Calculated properties

ordered Sn$_{0.5}$Ge$_{0.5}$S$_{0.5}$Se$_{0.5}$ (space group Pm) (biaxially strained by +2% in the (001) plane, cell otherwise fixed) was studied in HSE06@PBE, where its calculated smallest valence-to-conduction band gap at the same k-point equals 1.435 eV.

ordered GaP$_{0.25}$As$_{0.75}$ (space group Fmm2) was studied in GGA-PBE, where its volume equals 23.3 Å³/atom.

Within GGA-PBEsol, ordered Mg$_2$Ge$_{0.5}$Si$_{0.5}$O$_4$ (space group P3m1) (under uniaxial strain of +1.6% in the [0001] direction) is found to have a conduction-band effective mass of 0.40 m0.

RuNb$_2$WC$_4$ (space group Pmm2) was studied in MACE-MPA-0 (machine-learned potential) (remark: without LO-TO splitting), where its highest Γ-point phonon frequency equals 540 1/cm.

Pd$_6$Ge$_2$Si (space group P-6) (+1% (0001) biaxial strain) was studied in r²SCAN, where its a-axis length equals 6.670 Å, its cell parameter along the c axis equals 3.478 Å, its density equals 10.06 g/cm³, its average nearest-neighbour interatomic distance equals 2.486 Å, its minimum first-shell distance around Pd equals 2.431 Å and its maximum distance from Pd to its first-shell neighbors equals 2.989 Å.

CaVS$_3$ (space group P4mm) was studied in SevenNet-0 (machine-learned potential) (remark: doubtful: it relaxed to a cell whose proportions differ from the given one's by over 8%), where its c$_{44}$ equals 10.70 GPa, its Poisson's ratio (Voigt–Reuss–Hill average) equals 0.372, its v$_L$ (polycrystal) equals 4.553 km s⁻¹, its S-wave velocity of the polycrystalline material equals 2.053 km s⁻¹ and its θ$_D$ from the mean sound velocity equals 245.2 K.

Within PET-OMAD-S+D3(BJ) (machine-learned potential), In3GaTe2Se2 (space group P3m1) (+1.5% biaxial strain in the (0001) plane, other dimensions held) is found to have a strain energy of 3.525 meV/atom and an average of the two in-plane principal stresses (tension taken as positive) of 1.255 GPa.

ordered Zn$_3$Mo$_{0.5}$W$_{0.5}$N$_4$ (space group Pm) (biaxially strained by +1.5% in the (010) plane, cell otherwise fixed) was studied in GGA-PBEsol, where its calculated bandgap equals 2.20 eV.

Within HSE06@PBE, ordered Mg$_{0.25}$Cd$_{0.5}$Zn$_{0.25}$O (space group Pm) is found to have a calculated smallest valence-to-conduction band gap at the same k-point of 1.898 eV.

Within PBE+U, Ca$_4$V$_2$O$_7$ (space group Cmce) is found to have a largest atomic spin magnetic moment of 1.840 Bohr magnetons.

Sr2VNbO6 (space group P4/mmm) (-0.75% biaxial strain in the (001) plane) was studied in GGA-PBE, where its (001) out-of-plane strain equals 0.447 %.

TiVO$_4$ (space group Pc) (+3% (010) biaxial strain) was studied in GGA-PBEsol, where its total magnetic moment per atom equals 0.17 μB per atom.

Pt$_3$PdGeSi$_3$ (space group Pm) was studied in GGA-PBEsol, where its formation energy from the elements equals -0.65 eV atom⁻¹.

La$_2$ScAlO$_6$ (space group I4/m) was studied in GGA-PBE, where its conduction-band effective mass equals 0.68 m0.

MoReSe4 (space group P-6m2) was studied in WC, where its total magnetic moment per atom equals 0.00 μB per atom.

Within GGA-PBEsol, a sheet of SnCdS$_2$ (cell parameters taken from SnCdSe$_2$) (remark: doubtful) is found to have an IP of 5.78 eV.

Within GGA-PBE, CaHgGeSe$_3$ (space group P-6) is found to have a directionally averaged hole effective mass (harmonic mean) of 0.907 m0.

sodalite-type Ca$_4$Al$_6$O$_{13}$ (-2% (001) biaxial strain) was studied in GGA-PBE, where its strain energy equals 5.044 meV/atom and its average of the two in-plane principal stresses (tension taken as positive) equals -2.549 GPa.

A sheet of HfSSe was studied in PET-MAD-S 1.6+D3(BJ) (machine-learned potential), where its mean 2D Young's modulus equals 69.89 N/m.

shandite-type Ni$_3$Sn$_2$S$_2$ (at a pressure of 10 GPa) was studied in LDA, where its density of states within about 0.2 eV of the Fermi energy equals 0.445 states/eV per atom.

ordered ZnSn$_{0.5}$Ge$_{0.5}$O$_3$ (space group R3) was studied in rigid-ion Morse (force field), where its volume equals 10.4 Å³/atom.

Co$_2$PI (space group P-6m2) (at a pressure of 5 GPa) was studied in GGA-PBE, where its volume equals 15.3 Å³/atom.

Within PET-OMat-S (machine-learned potential), ordered In$_{0.5}$Al$_{0.5}$P (space group P-4m2) is found to have a volume of 23.4 Å³/atom.

KNiPS$_4$ (space group P4$_2$/mnm) (biaxially strained by +3% in the (001) plane, cell otherwise fixed) was studied in TPSS (remark: doubtful), where its directionally averaged hole effective mass (harmonic mean) equals 4.732 m0.